Computed values

crystal  space group  functional  remark  result
La₂YS₃ (lanthanum yttrium sulfide)  P-3m1, No. 164  r²SCAN  -  plasma frequency 5.39 eV; rms Fermi velocity 7.08 ×10⁵ m/s; resistivity times mean free path 12.8 ×10⁻¹⁶ Ω m²; lowest plasma frequency 5.24 eV; highest plasma frequency 5.69 eV; resistivity times mean free path along best axis 11.8 ×10⁻¹⁶ Ω m²
AgCrTeF₂  P4/mmm, No. 123  r²SCAN  -  states at Fermi level with spin-orbit coupling 0.16 per eV per atom
TmI3  C2/m  r²SCAN+rVV10  4f levels left out  calculated band gap 3.08 eV
ScNi₄Zn₂ intermetallic  I4/mmm, No. 139  r²SCAN  metallic, and in good metals electrons carry most of the heat  bulk over shear modulus 3.57; longitudinal sound speed 5.25 km/s; transverse sound speed 2.37 km/s; mean sound speed 2.67 km/s; Debye temperature 341 K; minimum lattice thermal conductivity 1.0 W/(m K)
Y2Pd3AlGe4  P-4m2  r²SCAN  -  absorption of a small sphere in water (400 to 700 nm) 15 μm²/μm³; absorption of a small sphere in water (700 to 1350 nm) 6.1 μm²/μm³
BaAgAmSe₃ (barium silver americium selenide)  Cmcm, No. 63  r²SCAN+rVV10  -  volume 27.3 Å³ per atom
CrGaAl intermetallic  P4₂/mmc, No. 131  r²SCAN  -  electrons per atom (filled shells, Al 3p) 2.0; band centre from the Fermi level (filled shells, Al 3p) -3.93 eV
FeCo₃Ni₈ intermetallic  P-31m, No. 162  r²SCAN  -  formation energy -0.02 eV per atom
C₁₁H₉BrO₄  P2₁, No. 4  r²SCAN+rVV10  -  field gradient Vzz (Br) 75.3 ×10²¹ V/m²; field gradient's asymmetry (Br) 0.15; quadrupole coupling size (Br) 562 MHz; highest NQR line (Br) 282 MHz
LaZn₆Ga₂ intermetallic  P4/mmm, No. 123  r²SCAN  -  bulk modulus 81 GPa
Ba2BiCu2S5  C2/m  r²SCAN  metallic, and in good metals electrons carry most of the heat  bulk over shear modulus 2.08; longitudinal sound speed 4.09 km/s; transverse sound speed 2.21 km/s; mean sound speed 2.47 km/s; Debye temperature 256 K; minimum lattice thermal conductivity 0.57 W/(m K)
SmMnB₄ (samarium manganese boride)  Pbam, No. 55  r²SCAN  -  elastic constant (C44) 176 GPa; elastic constant (C55) 177 GPa; elastic constant (C66) 203 GPa
C₈H₅NOS₂  Pna2₁, No. 33  r²SCAN+rVV10  -  electron density of states mass 3.7 m_e; effective density of conduction states at 300 K 1.8e+20 per cm³; distance to the next conduction band 0.00 eV; hole mass 11 m_e; hole density of states mass 18 m_e; effective density of valence states at 300 K 1.8e+21 per cm³
Ti₂Co₃Sn₂ intermetallic  R3m, No. 160  r²SCAN  -  log moment slope with log volume 3.88; hydrostatic bulk modulus 149 GPa
C₁₀H₁₆ClCuN₄S₂  C2/c, No. 15  r²SCAN+rVV10  -  mean Bader basin volume (N) 10.9 Å³; mean Bader basin volume (H) 6.3 Å³; mean Bader basin volume (Cu) 18.1 Å³; mean Bader basin volume (C) 9.6 Å³; mean Bader basin volume (S) 29.7 Å³; mean Bader basin volume (Cl) 32.2 Å³
CuMn₂O₆ (copper manganese oxide)  P-31m, No. 162  r²SCAN+U+rVV10  -  interband ε2 (3 eV) 5.3; interband ε2 (5 eV) 4.3
Ti₂PtAl intermetallic  Immm, No. 71  r²SCAN  -  interband ε2 (0.5 eV) 69; interband ε2 (0.75 eV) 31; interband ε2 (1 eV) 29; interband ε2 (1.25 eV) 22; interband ε2 (1.5 eV) 18; interband ε2 (2 eV) 18
FeSc₂SnO₆ (iron scandium tin oxide)  P1, No. 1  r²SCAN+U  -  gap slope with pressure 6.1 meV/GPa; calculated gap slope with log volume -1.08 eV; calculated least direct gap slope with log volume -1.08 eV; log moment slope with log volume 0.01; hydrostatic bulk modulus 176 GPa
Mg₇(HAsO₄)₄(AsO₄)₂  P-1, No. 2  r²SCAN shifted to the HSE06 gap  -  refractive index at long wavelengths 1.66; electronic permittivity 2.77; refractive index at 589 nm 1.68; birefringence at long wavelengths 0.032; birefringence at 589 nm 0.033; Abbe number 60
Ag3TiS4  P-43m  r²SCAN+rVV10  -  interband ε2 (3 eV) 4.3; interband ε2 (5 eV) 3.5
C2H7AsO2  C2/c  r²SCAN+rVV10 shifted to the HSE06 gap  -  onset of direct absorption at 1 per μm 6.57 eV; calculated onset above band gap 0.04 eV; onset of direct absorption at 10 per μm 7.53 eV; direct absorption at 589 nm 0.00 per μm; efficiency of an ideal solar cell 0.5 μm thick by direct absorption 0.0 %
BiSc₆Se₄ (bismuth scandium selenide)  Cmcm, No. 63  r²SCAN  -  field gradient Vzz (Bi) -22.4 ×10²¹ V/m²; field gradient's asymmetry (Bi) 0.90; quadrupole coupling size (Bi) 229 MHz; highest NQR line (Bi) 35.5 MHz
Zr4BS3  Cmmm  r²SCAN  -  interband ε2 (0.5 eV) 33; interband ε2 (0.75 eV) 23; interband ε2 (1 eV) 19; interband ε2 (1.25 eV) 25; interband ε2 (1.5 eV) 19; interband ε2 (2 eV) 14
SrBiNbO₆ (strontium bismuth niobium oxide)  P-31c, No. 163  r²SCAN  -  electrons per atom (filled shells, Bi 6s) 1.0; band centre from the valence band top (filled shells, Bi 6s) -8.14 eV; electrons per atom (filled shells, Bi 6p) 1.0; band centre from the valence band top (filled shells, Bi 6p) -3.65 eV; electrons per atom (filled shells, Nb 4d) 2.5; band centre from the valence band top (filled shells, Nb 4d) -3.01 eV
ScAuZnGa intermetallic  F-43m, No. 216  r²SCAN  -  states at the Fermi level 0.27 per eV per atom
Ba₆Sc₂Al₄O₁₅ (barium scandium aluminum oxide)  P2/c, No. 13  r²SCAN  -  field gradient Vzz (Sc) 5.10 ×10²¹ V/m²; field gradient's asymmetry (Sc) 0.25; quadrupole coupling size (Sc) 27.1 MHz; highest NQR line (Sc) 5.78 MHz
Pr₃InO (praseodymium indium oxide)  Pm-3m, No. 221  r²SCAN  -  elastic constant (C11) 144 GPa; elastic constant (C12) 43.6 GPa; elastic constant (C44) 41.8 GPa
MgTiI₄ (magnesium titanium iodide)  P2/m, No. 10  HSE  -  calculated least direct gap 2.60 eV; calculated band gap with spin-orbit coupling 2.49 eV
Ag₂Zn₉Al intermetallic  P4/mmm, No. 123  r²SCAN  -  absorption of a small sphere in water (400 to 700 nm) 8.2 μm²/μm³; absorption of a small sphere in water (700 to 1350 nm) 0.90 μm²/μm³
Sc₃SbS  C2/c, No. 15  r²SCAN  -  states at the Fermi level per eV per atom of its element (Sc 3d) 1.03; states at the Fermi level per eV per atom of its element (Sb 5s) 0.006; states at the Fermi level per eV per atom of its element (Sb 5p) 0.11; states at the Fermi level per eV per atom of its element (S 3p) 0.047
C₇H₁₉CoN₁₂  P-1, No. 2  r²SCAN+rVV10 shifted to the HSE06 gap  -  onset of direct absorption at 1 per μm 3.62 eV; calculated onset above band gap 0.04 eV; onset of direct absorption at 10 per μm 4.44 eV; direct absorption at 589 nm 0.00 per μm; efficiency of an ideal solar cell 0.5 μm thick by direct absorption 0.7 %
Ba₄Sb₆O₁₉  I23, No. 197  r²SCAN with spin–orbit coupling  -  valence split off energy 0.038 eV; valence spin splitting 1 meV; conduction spin splitting 0.00 meV